Simulation summary

According to r2SCAN with a full core hole, an O atom (neighbours Ga at 1.96 Å (which has 4 O), In at 2.19 Å (5 O), In at 2.21 Å (5 O), In at 2.25 Å (5 O); 2.71 Å from the defect) at an O vacancy (charge +2; the missing O was bonded to 2 In, 1 Ga and 1 Zn; nearest metals Ga at 2.1 Å, In at 2.2 Å, In at 2.7 Å, Zn at 2.9 Å and Ga at 3.1 Å) in low-density a-InGaZnO4 model with ρ = 4.75 g·cm⁻³ (spectrum broadened by 1 eV, photon energies calibrated using the experimental ZnO peak) (remark: such values missed their lab check; a learned potential made the glass; includes a lasting rearrangement of the glass) has an onset of the O K-edge absorption (where the cross-section reaches 0.25 Mb) of 532.10 eV, a centroid of the O K-edge absorption (over 528 to 548 eV) of 538.55 eV, a peak energy of the O K-edge absorption (1st of 3 peaks) of 533.3 eV, a peak energy of the O K-edge absorption (2nd of 3 peaks) of 536.3 eV and a peak energy of the O K-edge absorption (3rd of 3 peaks) of 545.5 eV.